According to HSE06 on r²SCAN+rVV10 geometries, a freestanding AlN thin film with (0001) orientation and 2 cation layers derived from the wurtzite structure (P63mc) (2×2 surface unit cell (33 Å²) with 3 each of OH⁻ and H⁺ adsorbed on the positive and negative sides, respectively) (remark: not checked against measurements; it may have no barrier to the lower form; only metastable) has a surface formation energy (mean of both faces, relative to the crystal and free H2O at 0 K) of 0.1 J m⁻² and a total energy referenced to the bulk P63mc wurtzite crystal and isolated H₂O molecules (T = 0 K) of 55.2 meV per cation.
At the RPBE + defect scattering theory level, the rearranged defect that started as C on the Rh site in orthorhombic RhSi (#62) (remark: not checked against measurements; only the initial slope, as a whole at.% may add far less; a host atom left its site as it relaxed) shows a Δρ0,avg/c in the dilute limit of 293 μΩ cm per at.%.
According to ωB97M-V/SMD//B3LYP-D4, the aqueous reaction of H₃PO₄ with Si(NH₂)₃–NH₂ (a molecular model of silicon nitride) to cleave the Si–N linkage (4 additional explicit water molecules, 1 M etchant, associative mechanism, second alternative to the lowest pathway found) (remark: this method missed its lab check; ωB97M-V's Si-N barriers are far below those from measured etch rates) has a Gibbs free energy barrier at 25 °C (largest rise from the reactants or any preceding minimum) of 49.6 kJ mol⁻¹.
At the harmonic transition-state theory on r²SCAN+rVV10//rev-vdW-DF2 level, the reaction Ru(cyclo[CH₂CHCHCHCHCH])* → Ru* + cyclo[CH₂CHCHCHCHCH]* on Ru(101̄5) precovered with 11.8 O per nm² (simulation cell of 1.35 nm² in the surface plane) (remark: the same calculation in rev-vdW-DF2 missed its lab check on clean surfaces' barriers; the layer rearranges into a higher form than its reference, and a lower one may exist; the barrier may be too high, as the path starts above the reactants' lowest state; the search may have missed a lower arrangement of the layer; a lower path may have been missed; only an estimate, as no saddle converged) shows a decadic logarithm of the forward rate coefficient in s⁻¹ at 200 °C of -4.9, a decadic logarithm of the forward rate coefficient in s⁻¹ at 300 °C of -1.8 and a decadic logarithm of the forward rate coefficient in s⁻¹ at 400 °C of 0.4.
At the r²SCAN ΔSCF on r²SCAN+rVV10 geometries level, an O atom (in C10H24N3O3W; bonded to O and C) of the adsorbed product of the step O-W(NtBu)2(NMe2)* + O3 → O-W(NtBu)2(NMeCH2-OOOH)* (earlier: W(NtBu)2(NMe2)2 binds at O-H and loses NMe2 as HNMe2) on α-cristobalite SiO2(101) with 4.9 single silanols per nm² (coverage 0.61 per nm²) (remark: its lab check passed, but had no case like this; the product may have lower forms) shows an O 1s CLS in the initial-state approximation, relative to the substrate peak of 2.02 eV.
According to r²SCAN+rVV10, MgCp2 adsorbed on bare monoclinic ZrO2(-111) (coverage 0.75 per nm², intact) (remark: partly dissociated, with a bond stretched by over 18%) has an adsorbate net charge from Bader analysis of 0.33 e and a change in vacuum level on adsorption of -0.12 eV.
According to DD-r²SCAN, a Ni_Ga center in GaAs (lowest-energy configuration for each charge state) has a lowest principal elastic dipole moment at charge -2 and EF = Ev (positive sign: defect expands the lattice) of -4.6 eV, a P2 (principal elastic dipole components ordered P1 ≤ P2 ≤ P3, positive = expansive), q = -2, EF = E_VBM of -1.0 eV and a largest principal elastic dipole component, q = -2, Fermi level referenced to and set at the VBM (positive sign for lattice dilation) of -1.0 eV.
According to optB88-vdW//rev-vdW-DF2, Ni(CH₂CHCH₂)₂(ads) → Ni(CH₂CHCH₂)(CH₂CHCH)(ads) + H(ads) on Al-terminated Ni₂Al₃(101̄1) (remark: the same calculation in rev-vdW-DF2 missed its lab check) has an activation energy (Ea) relative to the adsorbed reactant state of 0.82 eV and a transition-state energy referenced to the vapor-phase reactant of -2.66 eV.
According to PBEsol, random substitution of rhodium by vanadium in cubic Rh (#225) (defect-to-lattice-site ratio 2.9:100) has a theoretical density of 12.5 g/cc and a volumetric strain with respect to the ideal crystal with an equal number of sites (error bar of at least 0.5 percentage points) of -0.1 %.
According to PBE0-D3(BJ)//ωB97X-D3(BJ), the reactant complex of the gas-phase ligand exchange Sb(N(CH3)2)3 + Zn(C2H5)2 → Sb(N(CH3)2)2(C2H5) + Zn(N(CH3)2)(C2H5) (singlet) (remark: not checked against measurements) has an enthalpy change from the free reactants at 298 K of -48.2 kJ mol⁻¹.
At the r2SCAN level, diffusion of H along the coincidence interface between Ir(111) and Ti-terminated TiN(111) (16:13 surface unit cells, twist angle 13.9°, in-plane strain in TiN of 0.8% and 0.8%) (remark: this method missed its lab check; an idealized interface) shows a H interstitial migration barrier along [1̄01] of 0.46 eV and a H interstitial migration barrier along [12̄1] of 0.46 eV.
At the HSE06 level, P on Li's site in ferroelectric LiTaO3 (R3c) (with the pure elements as reservoirs) (remark: not checked against measurements) shows a formation energy with the Fermi level at midgap of 0.49 eV.
According to r²SCAN+rVV10, the etch step *NiCl + *Cl → NiCl2(g) (the Ni is an adatom, and takes Cl from the terrace) on Cl-covered Ni(111) (1.2 Cl atoms per nm² on the terrace) (lateral cell area of 0.83 nm²) has a Bader charge of the reacting Cl atom at the transition state of -0.55 e.
According to HSE06-D3(BJ)//r²SCAN+rVV10 with a CCSD(T) cluster correction, the reaction N-H* + BF3 → N-BF2* + HF (first ligand exchange) on β-Si₃N₄(0001) surface with 6.0 NH₂/nm² and 6.0 NH/nm² (periodic cell with a 1.50 nm² cross section) (remark: r2SCAN+rVV10 missed its lab check on barriers; a lower path may exist) has an energy barrier relative to the adsorbed reactants of 1.81 eV, a relative energy of the TS (separated reactants = 0) of 0.42 eV and a transition-state energy relative to the adsorbed products of 0.57 eV.
According to r2SCAN, Mn_Ga–Beᵢ in GaN (charge +2, Cs symmetry, local vibrational mode: the 7th highest of 7, in a phonon gap) (remark: its lab check passed, but had no case like this) has an ω_harm of 438 cm⁻¹ and a ν̃_harm (¹⁴N → ¹⁵N at an N 1.64 Å from the defect Be) of 431 cm⁻¹.
At the LAK on r²SCAN geometries level, an O atom (bonded to 2 Ga and 2 Zn; 3.56 Å from the defect) at interstitial H (charge +1; as a hydroxyl; nearest metals Ga at 2.4 Å, Zn at 2.6 Å, Ga at 2.6 Å, Zn at 3.1 Å and Ga at 3.1 Å) in amorphous Ga-Zn oxide (Ga:Zn = 5:1) (remark: such values missed their lab check; a learned potential made the glass; includes a lasting rearrangement of the glass; the sign means little, as η is near 1) shows a ¹⁷O quadrupolar coupling constant C_Q of 3.04 MHz.
At the r²SCAN-D4//ωB97X-D3(BJ) level, the reaction of In(CH₃)₃ with CH₃CH₂OH to form In(CH₃CH₂O)(CH₃)₂ and CH₄ in the gas phase (remark: the same calculation in ωB97M-V missed its lab check on activation energies) shows a H(TS) − H(separated reactants) at 298 K on the singlet (S = 0) surface of 9.7 kJ mol⁻¹.
According to harmonic transition-state theory on RPBE//rev-vdW-DF2, CH₃CHCH₃(ads) → CH₃CCH₃(ads) + H(ads) on Al-terminated NiAl(100) has a decadic logarithm of the forward rate coefficient in s⁻¹ at 200 °C of 0.7, a decadic logarithm of the forward rate coefficient in s⁻¹ at 300 °C of 2.9, a decadic logarithm of the forward rate coefficient in s⁻¹ at 400 °C of 4.5 and a log10 of the reverse rate coefficient in s⁻¹ per surface site at 300 °C, for unit coverages of the reacting species of 3.4.
At the HSE06 on r²SCAN+rVV10 geometries level, magnesium and tungsten co-doped AlN, rocksalt phase, at 12.5% and 4.17% of the cation sites, respectively (zero external stress, random alloy modelled by one Al₄₀Mg₆W₂N₄₈ SQS) (remark: not checked against measurements) shows a ΔE_VBM with respect to the wurtzite phase (aligned at anion sites) of 0.18 eV and an E_CBM − E_CBM(wurtzite), aligned at the anions of -0.28 eV.
At the RPBE level, Ar segregated to the Σ3(110) twist grain boundary of bcc Mo (1 solute atom per 0.84 nm²) (remark: only its sign in r2SCAN was checked against measurements) shows a Rice-Wang strengthening energy per solute atom (positive = strengthening, negative = embrittling), solute left at its as-cleaved site of -6.53 eV.
According to r²SCAN+rVV10, the reaction Si2H5* → SiH2* + SiH3* (decomposition of an adsorbed fragment; the group's SiH3 moves to a surface Ge atom that is three or more bonds from its site, and its Si atom bonds to a surface Ge atom that is two bonds from its site) at the two atoms of one dimer (Ge-Si2H5 and Ge-H) on clean Ge(001)-(2×1) apart from the reaction site (2.56 nm² slab cell) (remark: a state with two lone dangling bonds may have a lower, spin-polarized form; other bonds change too; the reference surface relaxed to a lower form) has a length of the shorter of the two newly formed Si–Ge bonds in the product of 2.38 Å and a d(Si–Ge) in the product (longer of the two new bonds) of 2.45 Å.
According to rev-vdW-DF2, SiCl₄/NiSi(111) (Ni/Si termination, Cp precoverage 1.9 nm⁻²) (simulation cell of 1.54 nm² in the surface plane) has a maximum Cl–Si bond distance in the adsorbate of 2.04 Å.
According to optB88-vdW on rev-vdW-DF2 geometries, an ordered monolayer of the thiol C7H8S (R-SH → RS* + H*, R = benzyl, H* on a surface anion) on bare monoclinic WO3(001) (remark: not checked against measurements; a small difference, which magnifies errors; at one density or more, protons moved, so the layer isn't quite the equation's product) has a ΔE_rxn per additional molecule for a coverage change from 1.84 to 3.69 nm⁻² (exothermic if negative) of -1.8 eV.
At the PBEsol level, As in place of Si at the coincidence heterointerface of tetragonal MoSi₂(110) and N-terminated 2H (wurtzite) AlN(0001̄) (A = 0.71 nm² per solute, coincidence lattice of 4:9 surface meshes, azimuthal rotation 0.1°, AlN strained by -2.8% and -3.1%) (remark: not checked against measurements; an idealized interface, with no sites tried inside the AlN) shows an energy of the solute at its most stable segregation site minus that on a substitutional site in bulk MoSi₂ of -0.47 eV.